* K₂TiF₆ in Fm-3m: r²SCAN E_f -3.5 eV/atom
* Sr₂Os₂O₇ in Imm2: r²SCAN E_f -2.0 eV/atom
* CoO(OH) in R3m, spin-unpolarized: r²SCAN E_f -1.2 eV/atom
* La₃CuZn₂Sn₃ in P-62m: r²SCAN E_f -0.7 eV/atom
* KCuNiF₆ in P4₂/mmc: r2SCAN+U E_f -2.2 eV/atom
* MnIrAl in I-4m2: GGA-PBE E_f -0.3 eV/atom
* TcBr₄ in I4/mmm: r2SCAN+rVV10 E_f -0.3 eV/atom
* wolframite-type FeMoO₄: r²SCAN E_f -1.9 eV/atom; vs lab value: FeMoO4 (phase not stated): formation enthalpy -257.1 kcal/mol
* RbSrBr₃ in Cmcm: optB86b-vdW E_f -2.1 eV/atom
* pyrophanite (MnTiO₃) in R-3: HSE E_f -2.8 eV/atom; vs lab value: formation enthalpy -1354 kJ/mol (298 K)
* CrMnAs in P4/nmm: r²SCAN E_f -0.2 eV/atom
* CaY₂O₄ in Cmc2₁: r²SCAN E_f -3.6 eV/atom
* Mn₂VBr₆ in Pnnm: r2SCAN+U+rVV10 E_f -1.2 eV/atom
* Ti₃O₄ in I-43d: GGA-PBE E_f -2.4 eV/atom
* Cu₁₀Te₄S₁₃ in I-42m: r²SCAN E_f -0.2 eV/atom
* NaNb₂S₄ in P3m1: r2SCAN+rVV10 E_f -1.3 eV/atom
* Hg4F9 in R-3m: r²SCAN E_f -1.4 eV/atom
* NSOF₅ in P-1: r2SCAN+D4 E_f -1.3 eV/atom
* Eu3Ge2 in P4/mbm: GGA-PBE E_f -0.6 eV/atom
* NaInSn₂ in C222₁: r²SCAN E_f -0.2 eV/atom
* CsCuHfSe₃ in Cmcm: GGA-PBE E_f -1.1 eV/atom
* Cs₃SbF₆ in R3: r²SCAN E_f -2.8 eV/atom
* La₃OsI₃ in I4₁32: r2SCAN+rVV10 E_f -1.2 eV/atom
* Y₄BiO₄Br in Cmme: r²SCAN E_f -3.1 eV/atom
* BaBi₂O₆ in P-31m: r2SCAN+rVV10 E_f -1.5 eV/atom
* TlScS2 in P-3m1: HSE E_f -1.5 eV/atom
* Cs₃Tl₂In in I4/mmm: GGA-PBE E_f -0.1 eV/atom
* ordered FrI₀.₂₅Br₀.₇₅ in Im-3m: r2SCAN+rVV10 E_f -1.9 eV/atom
* LaAu₃O₃ in R-3c: r²SCAN E_f -1.3 eV/atom
* EuAlSiN₃ in Cc: r²SCAN E_f -1.5 eV/atom
* CaGe2O5 in P-1: GGA-PBE E_f -2.0 eV/atom
* MnMoI6 in P312: r2SCAN+U+rVV10 E_f -0.5 eV/atom